According to r2SCAN meta-GGA, tetragonal H2PtTi2 (space group I4/mmm, No. 139) has a calculated density of 9.39 g/cc, a cohesion energy of 4.63 eV per atom and an electronic DOS g(E_F) of 0.555 per eV per atom.

At the r2SCAN meta-GGA level, orthorhombic barium chlorite (space group Imm2, No. 44) shows a calculated density of 3.47 g/cc, an energy above the lowest-energy combination of other phases of 458 meV atom⁻¹ and a cohesion energy of 3.11 eV per atom.

At the r2SCAN+rVV10 level, orthorhombic Na2PtS2 (space group Immm, No. 71) shows a calculated density of 5.19 g/cc, an energy above the lowest-energy combination of other phases of 16 meV atom⁻¹ and a cohesion energy of 3.90 eV per atom.

According to r2SCAN meta-GGA, hexagonal Al2Ga (space group P-6m2, No. 187) has a calculated density of 4.20 g/cc, a cohesion energy of 3.27 eV per atom and an electronic DOS g(E_F) of 0.362 per eV per atom.

According to r2SCAN meta-GGA, tetragonal In3Li2 (space group P4/mmm, No. 123) has a calculated density of 5.65 g/cc, a cohesion energy of 2.35 eV per atom and an electronic DOS g(E_F) of 0.355 per eV per atom.

At the r2SCAN meta-GGA level, orthorhombic CoPTh (space group Pnma, No. 62) shows a calculated density of 9.79 g/cc, an energy above the lowest-energy combination of other phases of 210 meV atom⁻¹, a cohesion energy of 5.64 eV per atom and an electronic DOS g(E_F) of 0.54 per eV per atom.

According to r2SCAN+rVV10, orthorhombic ClNO2Rb2 (space group Amm2, No. 38) has a calculated density of 3.23 g/cc, an energy above the lowest-energy combination of other phases of 25 meV atom⁻¹ and a cohesion energy of 3.67 eV per atom.

At the DFT (PBE) level, hexagonal potassium dichloroiodate (space group P63/mmc, No. 194) shows a calculated density of 2.29 g/cc, an energy above the lowest-energy combination of other phases of 27 meV atom⁻¹ and a cohesion energy of 2.36 eV per atom.

At the DFT (PBE) level, tetragonal InLa2Ru (space group P4/mmm, No. 123) shows a calculated density of 7.59 g/cc, an energy above the lowest-energy combination of other phases of 103 meV atom⁻¹, a cohesion energy of 4.69 eV per atom and an electronic DOS g(E_F) of 0.80 per eV per atom.

At the r2SCAN meta-GGA level, hexagonal Au3CaCu2 (space group P6/mmm, No. 191) shows a calculated density of 11.37 g/cc, an energy above the lowest-energy combination of other phases of 65 meV atom⁻¹, a cohesion energy of 3.70 eV per atom and an electronic DOS g(E_F) of 0.40 per eV per atom.

At the r2SCAN meta-GGA level, NaIn2 (space group P63/mmc) shows a calculated density of 5.28 g/cc, a cohesion energy of 2.19 eV per atom and an electronic DOS g(E_F) of 0.352 per eV per atom.

At the r2SCAN meta-GGA level, NaBaSi2O6 (space group Fm-3m) shows a calculated density of 5.22 g/cc, an energy above the lowest-energy combination of other phases of 479 meV atom⁻¹, a cohesion energy of 5.32 eV per atom and an electronic DOS g(E_F) of 0.41 per eV per atom.